Simulation summary

Crystal, Symmetry, System, Theory, Result
monoclinic C12H20CoN2O12, C2/m, -, r²SCAN+rVV10, maximum local spin moment 2.681 μB
orthorhombic CdHg3STe3, Amm2, +1% isotropic strain within the (001) plane, DFT-PBEsol, average volume per atom 32 Å3/atom
monoclinic ZnCdHg4Se2Te4, C2, -, evGW0@r²SCAN, calculated energy gap 2.2 eV
tetragonal Ta4Ru2NiAl9, P4mm, -, DFT-r2SCAN, B0 167 GPa
triclinic Ba2BiNbO6, P-1, -, DFT-PBEsol, cell length a 5.994 Å; b 5.995 Å; lattice parameter c 6.044 Å; crystal density 7.212 g/cm3; nearest-neighbor distance averaged over all atoms 2.159 Å
monoclinic HfNbGaC, Pm, -, DFT-r2SCAN, mean Hf-site bond distance (CN = 3) 2.255 Å
Ag2ZnSiS2Te2, Cm, -, DFT-HSE06, ΔE relative to the Fmm2 configuration -16.36 meV/atom
monoclinic Ge2H4O2SSe, Pc, -, HSE06+D3, average volume per atom 15 Å3/atom